formula	symmetry	system	functional	result
Pb2CSn	Ama2, #40	+1.5% isotropic strain within the (001) plane	WC	density of states within about 0.2 eV of the Fermi level 0.335 states/eV per atom
FeIr4Ni2Pd	Pm, #6	-	LDA	density of states within about 0.2 eV of the Fermi level 1.476 states/eV per atom; spin polarisation near the Fermi level -4.94 %; largest spin moment on one atom 2.500 μB
Ba2NiLi3Si2	P3m1, #156	-	optB86b-vdW	density of states within about 0.2 eV of the Fermi level 0.461 states/eV per atom
RuPt2Ni2Ga5	P4mm, #99	6 GPa	LDA	density of states within about 0.2 eV of the Fermi level 0.413 states/eV per atom
NiCo2CuSn4	C2/m, #12	-	GGA-PBEsol	density of states within about 0.2 eV of the Fermi level 0.618 states/eV per atom; shear modulus (Hill average) 51.82 GPa; Young's modulus (Hill average) 136.6 GPa; Poisson's ratio (Hill average) 0.318; longitudinal speed of sound in a polycrystal 4.704 km/s; transverse speed of sound in a polycrystal 2.431 km/s
Nd2BiO2	I4/mmm, #139	-	GGA-PBEsol	density of states within about 0.2 eV of the Fermi level 2.226 states/eV per atom; spin polarisation near the Fermi level 93.52 %; largest spin moment on one atom 2.896 μB
CoAg8	I4/mmm, #139	-	GGA-PBEsol	density of states within about 0.2 eV of the Fermi level 0.602 states/eV per atom; spin polarisation near the Fermi level -55.74 %; largest spin moment on one atom 1.682 μB
SnZn4Se5	I4/mmm, #139	15 GPa	OFR2	density of states within about 0.2 eV of the Fermi level 0.193 states/eV per atom